Crystal	Symmetry	Case	Theory	Remark	Result	expt.
Sc5PdNi4	P4/mmm	(110) surface, 8.9 Å film	r2SCAN	-	surface energy 1.36 J/m2	-
ThCr2Si2-type Rh2SrAs2	-	-	r²SCAN+rVV10	-	density of states within about 0.4 eV of the Fermi level 0.652 states/eV per atom	-
monoclinic Rb3As2	#15	-	HISS	-	computed band gap 0.00 eV	-
Mg3PdGa	Pmmn	-	PET-MAD-S 1.6 (machine-learned potential)	-	bulk modulus 63 GPa	-
stannite-type ZnCu2SiTe4	-	selenium substituting for tellurium (Se_Te), on 1 of 16 sublattice sites	r²SCAN+D4	-	computed widest gap near the Fermi level 0.490 eV; computed gap between filled and empty levels 0.490 eV	undoped ZnCu2SiTe4 (stannite, I-42m): band gap 1.47 eV (300 K, direct)
monoclinic In2AgBa2	#12	-	HISS	-	computed band gap 0.00 eV	-
tetragonal Co3ZrHf2	#123	copper substituting for cobalt (Cu_Co) (14-fold site), on 1 of 12 sublattice sites	r2SCAN	-	substitution energy 0.68 eV	-
rhombohedral Al3GaIn3N7	#160	neutral aluminum vacancy (V_Al) (site 2 of 3), 42-atom host supercell	r2SCAN	doubtful: the moment doesn't fit the electron count, so bands are partly filled on this k-mesh	net spin moment of the cell 2.772 μB; largest spin moment on one atom 0.650 μB	-
rhombohedral Hg6CdTe7	#160	neutral tellurium vacancy (V_Te) (site 2 of 7), 42-atom cell, μi = μi(pure element)	HSE06	doubtful: it includes the strain energy of another functional's geometry	defect formation energy 1.52 eV	-
tetragonal rubidium silver bismuth chloride	#87	-	SG4	-	hole mass (harmonic mean over directions) 0.565 m_e	-
In5GaN4Sb2	Cm	-	PBEsol	-	bulk modulus 89 GPa	-
hexagonal Ni2Fe	#189	-	PET-OMat-S (machine-learned potential)	-	lowest optical phonon at the zone centre (negative if imaginary) 48.64 cm⁻¹	-
orthorhombic PtRhGe2	#31	silver substituting for rhodium (Ag_Rh), on 1 of 8 sublattice sites	vdW-DF3-opt1	-	density of states within about 0.4 eV of the Fermi level 0.285 states/eV per atom	-
orthorhombic Ag2GeS2Te	#44	-	HSE06	-	computed widest gap near the Fermi level 1.053 eV; computed gap between filled and empty levels 1.053 eV	-
tetragonal ZnAgTi4	#123	-	r2SCAN	-	lattice constant a 2.985 Å; lattice constant c 11.16 Å; density 6.089 g/cm³; mean distance to the nearest neighbour 2.787 Å; shortest distance between two atoms 2.738 Å	-
hexagonal Bi2MnSc6	#189	-	HSE06	-	density of states within about 0.4 eV of the Fermi level 0.460 states/eV per atom	-
trigonal V2ScBaO8	#164	neutral oxygen vacancy (Vac_O) (1-fold site), 36-atom host supercell	r2SCAN	-	density of states within about 0.4 eV of the Fermi level 0.406 states/eV per atom; spin polarisation near the Fermi level -22.66 %; net spin moment of the cell 0.952 μB; largest spin moment on one atom 0.159 μB	-
monoclinic WZnCd2O6	#14	(010) slab, slab thickness = 5.5 Å	PBEsol	-	ionization energy 6.47 eV	-
tetragonal Ga4CuPt3Ca2	#115	neutral gallium vacancy (V_Ga) (site 1 of 3), 30-atom cell, μi = μi(pure element)	PBEsol	-	defect formation energy 1.81 eV	-
tetragonal Fe4ScP2	#136	-	r²SCAN+rVV10	-	density of states within about 0.4 eV of the Fermi level 0.558 states/eV per atom; spin polarisation near the Fermi level -38.16 %; largest spin moment on one atom 2.640 μB	-
LaY4Al5	P4/mmm	-	PBEsol	-	energy of formation -0.42 eV/atom	-
tetragonal scheelite BVO	-	(101) slab, slab thickness = 9.3 Å	PBEsol	-	ionization energy 6.07 eV	-
cubic CuNiScMg	#216	-	r2SCAN	-	volume 15.3 Å³/atom	-
Co2N	-	(100) film, about 8 Å thick, with Cu for the outermost Co	HSE06	-	density of states within about 0.2 eV of the Fermi level 0.513 states/eV per atom	-